Simulation summary

We ran PBEsol+DMFT on Li_i^{0} in stannite-type Cu2MnGeSe4 (32-atom supercell) and found that its largest paramagnetic-state d-shell local moment at long times is 4.375 μ_B and its maximum instantaneous local moment of a d shell is 4.424 μ_B. When Pd2TeSeI4 in No. 6 is calculated with PBEsol+DMFT, the largest paramagnetic-state d-shell local moment at long times is 0.021 μ_B, the maximum instantaneous local moment of a d shell is 0.757 μ_B and the quasiparticle mass renormalization is 1.015. When Va_Al^{0} in VIrCoAl intermetallic in No. 216 (32-atom supercell) is calculated with PBEsol+DMFT, the largest paramagnetic-state d-shell local moment at long times is 1.079 μ_B and the maximum instantaneous local moment of a d shell is 1.896 μ_B. We ran PBEsol+DMFT on NiI3 (nickel iodide) in No. 148 and found that its largest paramagnetic-state d-shell local moment at long times is 0.468 μ_B, its maximum instantaneous local moment of a d shell is 1.088 μ_B and its quasiparticle mass renormalization is 1.468. We ran PBEsol+DMFT on CuMnSnSe4 (copper manganese tin selenide) in No. 74 and found that its largest paramagnetic-state d-shell local moment at long times is 3.587 μ_B and its maximum instantaneous local moment of a d shell is 3.766 μ_B. We ran PBEsol+DMFT on Zr2CrZn intermetallic in No. 123 and found that its largest paramagnetic-state d-shell local moment at long times is 0.806 μ_B and its maximum instantaneous local moment of a d shell is 2.113 μ_B. We ran PBEsol+DMFT on Zr_Hf in Hf2Fe3Al intermetallic in No. 194 (substitution level 1/12) and found that its largest paramagnetic-state d-shell local moment at long times is 0.904 μ_B and its maximum instantaneous local moment of a d shell is 1.955 μ_B. We ran PBEsol+DMFT on Co_Ni in YNi4In intermetallic in No. 216 (substitution level 1/16) and found that its largest paramagnetic-state d-shell local moment at long times is 0.589 μ_B and its maximum instantaneous local moment of a d shell is 1.534 μ_B. When the (10-10) surface of KFeMo2O8 (potassium iron molybdenum oxide) in No. 164 (d_slab = 9.8 Å) is calculated with PBEsol+DMFT, the largest paramagnetic-state d-shell local moment at long times is 3.712 μ_B and the maximum instantaneous local moment of a d shell is 3.844 μ_B. We ran PBEsol+DMFT on Ge_Si in Mn3Si (manganese silicide) in No. 123 (substitution level 1/8) and found that its largest paramagnetic-state d-shell local moment at long times is 1.912 μ_B and its maximum instantaneous local moment of a d shell is 2.554 μ_B. When tau-boride Co20Al3B6 is calculated with PBEsol+DMFT, the largest paramagnetic-state d-shell local moment at long times is 0.556 μ_B and the maximum instantaneous local moment of a d shell is 1.516 μ_B. We ran PBEsol+DMFT on Tl4Cr2F2I5Cl in No. 12 and found that its largest paramagnetic-state d-shell local moment at long times is 3.941 μ_B and its maximum instantaneous local moment of a d shell is 3.977 μ_B. When Y3NiIn5 in P-62m is calculated with PBEsol+DMFT, the largest paramagnetic-state d-shell local moment at long times is 0.044 μ_B, the maximum instantaneous local moment of a d shell is 1.005 μ_B and the quasiparticle mass renormalization is 1.036. We ran PBEsol+DMFT on a neutral Mn vacancy in β-MnO2 in P42/mnm (24-atom cell) and found that its largest paramagnetic-state d-shell local moment at long times is 2.794 μ_B and its maximum instantaneous local moment of a d shell is 3.042 μ_B. When the (010) surface of MgPtPd4 intermetallic in No. 65 (d_slab = 11.6 Å) is calculated with PBEsol+DMFT, the largest paramagnetic-state d-shell local moment at long times is 0.077 μ_B, the maximum instantaneous local moment of a d shell is 0.652 μ_B and the quasiparticle mass renormalization is 1.079. When VRh4Pt4 intermetallic in No. 139 is calculated with PBEsol+DMFT, the largest paramagnetic-state d-shell local moment at long times is 0.114 μ_B, the maximum instantaneous local moment of a d shell is 1.827 μ_B and the quasiparticle mass renormalization is 1.133. When the (001) surface of Co3PtNi2 intermetallic in No. 141 (d_slab = 5.3 Å) is calculated with PBEsol+DMFT, the largest paramagnetic-state d-shell local moment at long times is 1.797 μ_B and the maximum instantaneous local moment of a d shell is 1.937 μ_B. We ran PBEsol+DMFT on TiSe3 (titanium selenide) in No. 11 and found that its largest paramagnetic-state d-shell local moment at long times is 0.000 μ_B and its maximum instantaneous local moment of a d shell is 1.509 μ_B. We ran PBEsol+DMFT on Sc3CoRh2Pt6 intermetallic in No. 12 and found that its largest paramagnetic-state d-shell local moment at long times is 1.491 μ_B, its maximum instantaneous local moment of a d shell is 1.821 μ_B and its quasiparticle mass renormalization is 2.206. When ordered Co3Ga2Sn1.5Ge0.5 in No. 5 is calculated with PBEsol+DMFT, the largest paramagnetic-state d-shell local moment at long times is 0.289 μ_B, the maximum instantaneous local moment of a d shell is 1.379 μ_B and the quasiparticle mass renormalization is 1.504. We ran PBEsol+DMFT on v_Cl^{0} (site 2 of 3) in MoS2Cl3 in No. 14 (24-atom supercell) and found that its largest paramagnetic-state d-shell local moment at long times is 0.987 μ_B and its maximum instantaneous local moment of a d shell is 1.844 μ_B. When MnRu5Ga4 intermetallic in No. 123 is calculated with PBEsol+DMFT, the largest paramagnetic-state d-shell local moment at long times is 2.911 μ_B and the maximum instantaneous local moment of a d shell is 3.237 μ_B. When BaTi2AlO6 (barium titanium aluminum oxide) in No. 8 is calculated with PBEsol+DMFT, the largest paramagnetic-state d-shell local moment at long times is 0.984 μ_B and the maximum instantaneous local moment of a d shell is 1.386 μ_B. When FeCoNi3 intermetallic in No. 156 is calculated with PBEsol+DMFT, the largest paramagnetic-state d-shell local moment at long times is 1.796 μ_B and the maximum instantaneous local moment of a d shell is 2.368 μ_B. We ran PBEsol+DMFT on CuSbSe in No. 198 and found that its largest paramagnetic-state d-shell local moment at long times is 0.007 μ_B and its maximum instantaneous local moment of a d shell is 0.418 μ_B. When a neutral P vacancy in CoPTe in Pmn21 (24-atom cell) is calculated with PBEsol+DMFT, the largest paramagnetic-state d-shell local moment at long times is 0.280 μ_B and the maximum instantaneous local moment of a d shell is 1.358 μ_B. We ran PBEsol+DMFT on Ca2CrTaO6 (calcium chromium tantalum oxide) in No. 12 (remark: not the ground state) and found that its largest paramagnetic-state d-shell local moment at long times is 2.897 μ_B and its maximum instantaneous local moment of a d shell is 3.044 μ_B. When a neutral Rh vacancy (site 1 of 2) in MgRh2BiO6 in R3 (40-atom cell) is calculated with PBEsol+DMFT, the largest paramagnetic-state d-shell local moment at long times is 0.053 μ_B and the maximum instantaneous local moment of a d shell is 1.208 μ_B. When Mn_Ti (3-fold site) in WTiC2 (tungsten titanium carbide) in No. 157 (substitution level 1/9) is calculated with PBEsol+DMFT, the largest paramagnetic-state d-shell local moment at long times is 0.288 μ_B and the maximum instantaneous local moment of a d shell is 1.963 μ_B. When MnZnCr3AlSe8 in No. 160 is calculated with PBEsol+DMFT, the largest paramagnetic-state d-shell local moment at long times is 4.758 μ_B and the maximum instantaneous local moment of a d shell is 4.785 μ_B. We ran PBEsol+DMFT on CaRuO3 in R-3c and found that its largest paramagnetic-state d-shell local moment at long times is 1.175 μ_B, its maximum instantaneous local moment of a d shell is 1.847 μ_B and its quasiparticle mass renormalization is 2.482. We ran PBEsol+DMFT on D022 NbAl3 in I4/mmm and found that its largest paramagnetic-state d-shell local moment at long times is 0.000 μ_B and its maximum instantaneous local moment of a d shell is 1.700 μ_B.